DFT results

formula	symmetry	functional	G_Hill [GPa]	Young's modulus (Voigt–Reuss–Hill average) [GPa]	highest Γ-point phonon frequency of the simulation cell [cm-1]	VRH Poisson's ratio	isotropic aggregate VP [km/s]	polycrystalline shear wave velocity [km/s]
Ag4SiCO6	Pm	SevenNet-0 (machine-learned potential)	15.10	41.34	1477	0.369	3.493	1.590